{"compound": "bare Si(100), with buckled dimers (p(2×2))", "system": "N atom (in C2H6N; bonded to 2 C, and to Si of the surface) of the adsorbed product of the step Ti(NMe2)4 → Ti(NMe2)3* + NMe2*, coverage 0.85 per nm²", "method": "PBEsol ΔSCF on r2SCAN+rVV10 geometries", "remark": "not checked against measurements; the product may have lower forms", "N 1s BE shift (ref. N bonded to 2 C and Ti in TDMAT gas) [eV]": 0.41}
{"compound": "bare m-HfO₂(-111) surface", "system": "N atom (bonded to H, N and C) of intact adsorbed benzotriazole, coverage 0.76 per nm²", "method": "HSE06 ΔSCF on r2SCAN+rVV10 geometries", "remark": "not checked against measurements; at best metastable, as a reacted form is lower", "core-level N 1s binding-energy shift (relative to N bonded to H, C and N in gaseous benzotriazole) [eV]": 0.84}
{"compound": "h-BN", "space_group": "P63/mmc", "system": "B on N's site next to O on N's site, at the measured lattice, charge -1, atom: N with 3 B at 1.42 to 1.53 Å, 2.8 Å from the defect", "method": "r2SCAN ΔSCF", "remark": "such values missed their lab check", "N 1s core-level binding energy shift from the defect-free crystal [eV]": -1.83, "initial-state contribution to the N 1s core-level shift relative to the perfect crystal [eV]": -1.65, "final-state contribution to the N 1s core-level shift relative to the perfect crystal [eV]": -0.18}
{"compound": "(0001) face of alpha-phase Al₂O₃, hydroxylated to 5.1 terminally bound and 5.1 bridge-bonded OH per nm²", "system": "N atom (in C9H24HfN3; bonded to 2 C and Hf; one of 3 alike) of the adsorbed product of the step O-H* + Hf(NEtMe)4 → O-Hf(NEtMe)3* + HNEtMe, coverage 0.73 per nm²", "method": "r2SCAN ΔSCF on r2SCAN+rVV10 geometries", "remark": "not checked against measurements; the product may have lower forms", "N 1s core-level shift relative to N bonded to 2 C and one Hf in gas-phase Hf(NEtMe)4 [eV]": -0.31, "ΔBE_initial-state(N 1s) vs. N bonded to 2 C and Hf in Hf(NEtMe)4(g) [eV]": 0.23, "final-state term ΔE_final of the N 1s binding-energy shift from N with 2 C and one Hf as nearest neighbours in Hf(NEtMe)4 vapour [eV]": -0.54}